Computed values

Crystal; Space group; System; Functional; Volume [A^3/atom]
RuAgF6; R-3; uniaxially strained by +2.4% along [0001]; HSE06; 17